First-principles data

formula	case	theory	remark	stable charge across the gap of monoclinic HfO2 [e]
Hf on Si's site near the interface of monoclinic HfO2(001) on amorphous SiO2	1.6 Å from interface 2 in a-SiO2, coordinated by 4 O	TASK	one site in one model; shallow levels aren't counted	0.00